DFT results

trigonal YAlGeTe (#164)
functional: DFT (r2SCAN)
shear modulus of elasticity: 16 GPa
E: 40 GPa

TiSi2AsPS2 (Pnma)
functional: DFT (r2SCAN)
shear modulus of elasticity: 19 GPa
E: 46 GPa